| Compound | Symmetry | Case | Theory | Remark | Result |
|---|---|---|---|---|---|
| IrH(PF3)* → Ir(PF3)* + H* on Al/Ir-terminated IrAl(110) | - | - | rev-vdW-DF2 | this method puts whole depositions too far uphill | ΔE_rxn (species adsorbed separately) 0.20 eV |
| gas-phase reaction TiI4 + HCOOH → Ti(HCOO)I3 + HI | - | - | transition-state theory with Eckart tunneling on CCSD(T)//ωB97X-D3(BJ) | the same calculation in ωB97M-V missed its lab check on rates; its basis overbinds saddles with such heavy atoms, so the barrier is probably too low | common logarithm of the high-pressure limiting rate coefficient in cm³ molecule⁻¹ s⁻¹ at 100 °C -19.0; common logarithm of the high-pressure limiting rate coefficient in cm³ molecule⁻¹ s⁻¹ at 200 °C -17.9; common logarithm of the high-pressure limiting rate coefficient in cm³ molecule⁻¹ s⁻¹ at 300 °C -17.1; common logarithm of the high-pressure limiting rate coefficient in cm³ molecule⁻¹ s⁻¹ at 400 °C -16.5 |
| Ir(acac)3 adsorbate on the (111) face of Ir bearing an adlayer of 11.2 aluminum atoms per square nanometer | - | 1.61 nm² cell, acac: acetylacetonate | rev-vdW-DF2 | the search may have missed a lower arrangement of the layer | total net Bader charge summed over the adsorbate atoms -0.15 e; adsorption-induced work function change -0.36 eV; upper end of the adsorbate's harmonic vibrational spectrum 3104 cm^-1 |
| cubic nickel monoaluminide | Pm-3m | substitutional Pt on the Al site (Pt_Al) | PBEsol + defect scattering theory | not checked against measurements | Δρ0/c in the dilute limit 5.93 μΩ cm per at.% |
| the 180° domain wall on (010) in polar orthorhombic (Pca21) Zr0.929Si0.071O2 | - | with the tetragonal pattern reversed and the polar layers in register, which is locally Pbca, one random arrangement of 168 sites | HSE06 on r²SCAN+rVV10 geometries | not checked against measurements | domain wall energy density 59 mJ/m² |
| Si(100)-2×1 fully covered by F-Si-Si-F dimers | - | one impact of a neutral 25 eV Ar atom, incident along the normal, aimed at a point 0.1 Å from the highest atom, which is F, on a line that passes 0.11 Å from F 1.5 Å above the top and 0.60 Å from Si at the top, slab at 0 K, depths below the host's highest atom, negative above it | r²SCAN molecular dynamics | one trajectory, not a mean | rise in potential energy 88.1 fs into the simulation 12.67 eV; rise in potential energy 129.5 fs into the simulation 18.94 eV; rise in potential energy 213.5 fs into the simulation 14.06 eV; rise in potential energy 294.3 fs into the simulation 12.20 eV; rise in potential energy 387.3 fs into the simulation 10.53 eV; rise in potential energy 441.3 fs into the simulation 10.09 eV |
| gaseous Ga(NMe3) | - | name: (trimethylamine)gallium | binary-encounter-Bethe (BEB) theory on Hartree-Fock orbitals with an ωB97M-V threshold | not checked against measurements | total electron ionization cross section at 50 eV 14.5 Å²; total electron ionization cross section at 70 eV 14.9 Å²; total electron ionization cross section at 100 eV 14.2 Å²; total electron ionization cross section at 200 eV 11.1 Å²; total electron ionization cross section at 500 eV 6.62 Å²; total electron ionization cross section at 1000 eV 4.08 Å² |
| gaseous AlF(C2H5)2 | - | - | rev-vdW-DF2//r²SCAN+rVV10 | only r2SCAN+rVV10 has a lab check's verdict | E(dimer) − 2E(monomer), per dimer -1.75 eV |
| gas-phase metathesis of SiH3N(CH3)2 with Al(C2H5)3 yielding SiH2(CH2CH3)(N(CH3)2) and AlH(C2H5)2 | - | - | r²SCAN-D4//ωB97X-D3(BJ) | not checked against measurements | heat of reaction ΔH at 298 K -9.9 kJ/mol |
| an adlayer of NO on Si-terminated C54-TiSi2(111) | - | 1.36 nm² cell | r²SCAN+rVV10//rev-vdW-DF2 | not checked against measurements; may be too high, as it was run without spin | average adsorption energy per adsorbate at a coverage of 0.7 nm⁻² (negative if bound) -2.57 eV; average adsorption energy per adsorbate at a coverage of 2.9 nm⁻² (negative if bound) -2.55 eV; average adsorption energy per adsorbate at a coverage of 4.4 nm⁻² (negative if bound) -2.50 eV |
| formation of [Si(C3H2O4)(OH)4]²⁻ and H⁺ from [Si(C3H2O4)(OH)3]⁻ and H2O in water | - | ligand, in any protonation state: malonate | ωB97M-V/SMD//B3LYP-D4 with no outer waters and a literature proton hydration energy | this method missed its lab check; the method's mean absolute error on like measurements is 4.1 log units | −log Ka at 25 °C 7.7; standard Gibbs energy of reaction (ΔrG°) at 25 °C 43.8 kJ/mol |
| second transition state in the aqueous cleavage of the Si-O bond of SiH-O at a corner of the cage Si4O6, whose other corners bear H (a cluster model of hydrogen silsesquioxane) by water | - | 3 further explicit waters, in pure water, associative path; at this point: 2 H transfers | B3LYP-D4/C-PCM | - | Si-O bond distance (bond to the leaving group) 1.695 Å; abs(ν_imag) 526 cm^-1 |
| a-InGaZnO4 (cooling rate 3 K/ps) | - | Ga atom (bonded to 4 O at 1.79 to 1.89 Å), quenched sample no. 5, free of defects | r²SCAN with semicore states | such values missed their lab check; a learned potential made the glass | ⁷¹Ga QCC (C_Q) -21.9 MHz |
| anatase TiO2 supercell of 8 formula units with 2 Ti replaced by B and 1 O vacancy | - | most stable configuration found, fully relaxed cell, P1 symmetry, ideal anatase axes with a ≤ b | LDA | the same calculation in r2SCAN+rVV10 missed its lab check; the anatase cell is probably only metastable | frequency of the soft mode polarized along a 158 cm^-1; b-axis soft-mode frequency 279 cm^-1; soft-mode frequency ωs in the c direction 449 cm^-1; fraction of the a-axis ionic permittivity due to the soft mode 0.17; soft-mode fraction of the ionic dielectric tensor component ε_ion,bb 0.16; fractional soft-mode contribution to ε_ion along c 0.27 |
| gas-phase reaction [InH2(OiPr)]2 → 2 InH2(OiPr) | - | - | ωB97M(2)//PBE0-D3(BJ) | not checked against measurements | dissociation enthalpy (T = 298 K) 216.7 kJ/mol |
| amorphous phase of In-Ga-Zn-O with 5:1:3 cation stoichiometry | - | O atom (bonded to 3 In; 3.08 Å from the defect) at an O vacancy holding one H (charge +1; as H on metal; the missing O was bonded to 3 In and 1 Zn; nearest metals In at 2.0 Å, In at 2.2 Å, Zn at 2.2 Å, In at 2.7 Å and In at 3.5 Å) | LAK on r²SCAN geometries | such values missed their lab check; a learned potential made the glass; the sign means little, as η is near 1 | C_Q(¹⁷O) -2.43 MHz |
| gas-phase dissociative ionization e⁻ + TMDSO → (CH3)2SiHOSiH(CH2)CH3 + H⁺ + 2 e⁻ | - | parent molecule: 1,1,3,3-tetramethyldisiloxane | CCSD(T)//ωB97X-D3(BJ) | not checked against measurements | reaction threshold energy from thermochemistry at 0 K 17.91 eV |
| short-circuited W(110)/HfO2(001)/W(110) capacitor with a monoclinic (P21/c) film | - | 8 cation planes thick, clamped to the polar phase's lattice, twofold axis a along the polar phase's long axis, bcc W strained to fit the film, abrupt single-domain model | PBEsol on r²SCAN+rVV10 geometries | not checked against measurements | electric field across the film thickness (magnitude) 0.1 MV/cm |
| polar Pca2₁ phase of ZrO2 with 6.25 cat.% Al and compensating vacancies on 1.56% of O sites | - | (111) thin film, in-plane biaxial strain 0%, one Zr30Al2O63 quasirandom supercell, homogeneous ferroelectric switching along the polar/spacer layer-exchange path | r²SCAN | not checked against measurements | ΔEsw (switching barrier) 25.3 meV per formula unit; relative energy of the reversed state (initial state = 0, dopants not redistributed) 19.4 meV per formula unit; ferroelectric polarization Ps along c, half of the total reversal 2P_s 36.9 μC/cm² |
| Cu(111) (clean surface) | - | reaction Hf(OtBu)4 → Hf(OtBu)3* + OtBu* (Hf(OtBu)4 = tetrakis(tert-butoxo)hafnium) at a full inhibitor layer of pyridine (bound by pyridine → C5H4N* + ½ H2; 4.7 per nm²), 1.48 nm² supercell, gas pressure 10 Pa | transition-state theory on optB88-vdW//r²SCAN+rVV10 | not checked against measurements; a surface atom is drawn up, over an unknown barrier; from a constrained structure, not a true saddle; with estimated vibrations | log k (base 10, k in s⁻¹) for the surface reaction from the adsorbed state at 250 °C -24.5 |
| tetragonal (P42/nmc) ZrO2 with Sr on 6.25% of the cation sites and compensating vacancies on 3.12% of the O sites | - | clamped to the polar phase's (111) plane at -2% biaxial strain, in its own lowest orientation, one quasi-random Zr30Sr2O62 cell | PBEsol | not checked against measurements; the tetragonal cell is distorted, and is tetragonal only on average | tr(ε∞)/3 5.41 |
| uncharged 180° domain wall in an SnS-type monolayer of SnSe | - | at -2% strain along the armchair axis with the other axis held, started between two rows, two walls per 10 cells | r²SCAN+rVV10 | not checked against measurements; the wall may be at a saddle, and functionals differ widely | domain wall energy (negative if stripe domains are favored) 31.73 meV/Å; wall width (from the steepest gradient between rows) 9.5 Å; max. polar off-centering between DWs divided by the monodomain value 0.94 |
| zinc blende gallium monoarsenide | - | substitutional vanadium on the Ga site | r²SCAN | - | N_unpaired (q = 0) 2; N_unpaired (q = -1) 3; local magnetic moment on the V atom in charge state 0, within its PAW sphere 1.95 μB; local magnetic moment on the V atom in charge state -1, within its PAW sphere 2.35 μB |
| polar Pca2₁ phase of ZrO2 with 6.25 cat.% Y and compensating vacancies on 1.56% of O sites | - | zero stress, one Zr30Y2O63 SQS supercell, coherent switching path through the t-phase | LDA | not checked against measurements | ΔEsw (switching barrier) 26.2 meV per formula unit; relative energy of the reversed state (initial state = 0, dopants not redistributed) 12.9 meV per formula unit |
| polar Pca2₁ phase of HfO2 with 3.12 cat.% Ba and compensating vacancies on 1.56% of O sites | - | single-domain (111) epitaxial film at -2% in-plane biaxial strain, single Hf31BaO63 SQS, 1 ∥ long axis, 3 ∥ polarization defined relative to the fluorite phase | PBEsol | not checked against measurements | elastic stiffness coefficient c44 (Voigt notation) 91 GPa; elastic stiffness coefficient c55 (Voigt notation) 94 GPa; elastic stiffness coefficient c66 (Voigt notation) 128 GPa |
| hexagonal carbon | P6_3/mmc | cleavage fracture on (10-10) planes, graphitic phase, cleaved through an atomic plane whose atoms are divided between the two surfaces | r²SCAN+rVV10 | r2SCAN probably overstates the clean faces' magnetism; this cut was chosen for its relaxed work, and a flat one may break fewer bonds | maximum local magnetic moment at a rigid opening of 0.6 Å 0.12 μB; maximum local magnetic moment at a rigid opening of 0.8 Å 0.23 μB; maximum local magnetic moment at a rigid opening of 1.05 Å 0.49 μB; maximum local magnetic moment at a rigid opening of 1.4 Å 0.70 μB; maximum local magnetic moment at a rigid opening of 1.9 Å 0.76 μB; maximum local magnetic moment at a rigid opening of 2.6 Å 0.78 μB |
| amorphous phase of In-Ga-Zn-O with 10:1:1 cation stoichiometry | - | In atom (bonded to 5 O; 3.58 Å from the defect) at interstitial H (charge -1; as a hydroxyl; nearest metals In at 2.6 Å, Ga at 2.6 Å, Ga at 2.8 Å, In at 2.8 Å and In at 3.1 Å) | HSE06 on r²SCAN geometries | such values missed their lab check, which had only other elements; a learned potential made the glass; it may ionize in a larger cell; metals trap two of the electrons, and in HSE06 such forms are almost never as stable as charge +1; includes a lasting rearrangement of the glass | ¹¹⁵In C_Q 239 MHz |
| CoSi2(111) without adsorbates, its outer trilayer consisting of one Co plane between two Si planes | - | Cl atom (bonded to Si and Co of the surface) of reacted TaCl5 (split into Cl3Ta (on Co and Si), Cl (on Si) and Cl (on Co and Si)), surface coverage 0.91 nm⁻² | RPBE ΔSCF on r²SCAN+rVV10 geometries | not checked against measurements; other products may be lower | Cl 2p3/2 CLS w.r.t. site-averaged Ta-bound Cl in TaCl5(g) (adsorbate-free surface WF added) -2.05 eV |
| amorphous Y2Si2O7 | - | reaction Y-O + H2O → Y-OH + H-O of one molecule with one Y-O bond, at one 2.32 Å bond picked for a low transition state, with the attacked Y bonded to 8 O, and the leaving O to 1 Si and 2 Y at angles of 100° and 163° to the bond | r²SCAN+rVV10 | barely checked against measurements; a learned potential made the glass; other bonds change too; probably about 0.2 eV too low, to judge by coupled cluster on molecules; the search is unsure in glasses with a metal; the attacked bond doesn't fully break | TS energy (relative to the isolated molecule and bare glass) -1.12 eV; activation energy relative to the molecule's lowest-energy state next to the bond 0.62 eV |
| isolated neutral F–F atom pair | - | lowest-energy state found, ratio of the interatomic potential to the unscreened nuclear repulsion | scalar-relativistic r²SCAN | not checked against measurements | screening function Φ(R = 0.07 Å) 0.632; screening function Φ(R = 0.1 Å) 0.536; screening function Φ(R = 0.125 Å) 0.469; screening function Φ(R = 0.15 Å) 0.414; screening function Φ(R = 0.2 Å) 0.332; screening function Φ(R = 0.25 Å) 0.272 |
| the gas-phase ion-pair formation e⁻ + RuCp(CO)2 → RuCp(CO)⁻ + CO⁺ + e⁻ | - | - | ωB97M-V//ωB97X-D3(BJ) | not checked against measurements | reaction threshold energy from thermochemistry at 0 K 15.24 eV |
| zincblende Al0.75Sc0.25N with 16.7% La cation substitution | - | 0 GPa, Al28Sc12La8N48 quasirandom supercell, single configuration | PBEsol | not checked against measurements | a 4.665 Å |